{"formula": "cubic Y₂O₃", "case": "iron substitutional on yttrium, Wyckoff 8a site, 6-fold coordinated by O, mean neighbour distance 2.28 Å", "xc": "HSE06", "distance from the Fe atom to its nearest neighbour, O (charge -1) [Å]": 2.24, "displacement of the Fe atom from the lattice site (charge -1) [Å]": 0.04, "distance from the Fe atom to its nearest neighbour, O (charge -2) [Å]": 1.97, "displacement of the Fe atom from the lattice site (charge -2) [Å]": 0.97}
{"formula": "YAG (Y₃Al₅O₁₂)", "sg": "Ia3̄d, no. 230", "case": "iron substitutional on yttrium", "xc": "r2SCAN", "distance from the Fe atom to its nearest neighbour, O (charge +1) [Å]": 1.96, "displacement of the Fe atom from the lattice site (charge +1) [Å]": 0.45, "distance from the Fe atom to its nearest neighbour, O (charge 0) [Å]": 2.11, "displacement of the Fe atom from the lattice site (charge 0) [Å]": 0.39, "distance from the Fe atom to its nearest neighbour, O (charge -2) [Å]": 2.17, "displacement of the Fe atom from the lattice site (charge -2) [Å]": 0.46}